Calculated properties

| Formula | Space group | Case | Theory | Defect formation energy [eV] |
|---|---|---|---|---|
| MgScAu2 | Fm-3m | neutral Mg vacancy, 64-atom cell, from the pure elements | PET-OMat-S (machine-learned potential) | 1.96 |